compound & system & method & remark & rising-edge energy at 0.25 Mb in the O K-edge absorption spectrum [eV] & centroid energy of the O K-edge absorption spectrum between 528 and 548 eV [eV] & O K-edge XAS peak position (1st of 5 peaks) [eV] & O K-edge XAS peak position (peak 2 of 5) [eV] & E$_{peak}$ (O K-edge absorption, peak 3 of 5) [eV] & energy position of peak 4 of 5 in the O K-edge X-ray absorption near-edge structure [eV] \\
\hline
a-InGaZnO$_4$ cooled at a rate of 270 × 10¹² K/s & O atom (neighbours Ga at 1.84 Å (which has 4 O), In at 2.07 Å (5 O), In at 2.17 Å (5 O)), defect-free, quenched sample 1, 1 eV broadening, energy scale calibrated to ZnO's measured peak & r2SCAN with half a core hole & such values missed their lab check; a learned potential made the glass & 531.74 & 538.74 & 533.6 & 535.7 & 537.1 & 540.6 \\